First-principles data

compound  system  functional  remark  thermodynamically stable charge state across the entire band gap of Si [e]
interstitial H near the interface of Si3N4 on Si(111)  2.4 Å into the Si from interface 2, bonded to 1 Si at charge +1, bonded to 1 Si at charge -1  HISS  one site in one model; shallow levels aren't counted  1
interstitial O near the interface of HfO2/SiO2 on Si(110)  0.9 Å into the amorphous SiO2 from interface 3, the second interface of SiO2 with HfO2, bonded to 1 Hf + 1 O + 1 Si at charge 0, bonded to 1 Hf + 1 Si at charge -2  r²SCAN  one site in one model; shallow levels aren't counted; includes a wider rearrangement of the stack  -2
O interstitial close to the Si(001)/Si4O5N2 interface  0.6 Å into the Si from interface 1, bonded to 2 Si at charge 0  TASK  one site in one model; shallow levels aren't counted  0.00
regular Si-Si bond with added O near the interface of SiO2 on Si(001)  0.2 Å into the amorphous SiO2 from interface 2  TASK  one site in one model; shallow levels aren't counted  0.00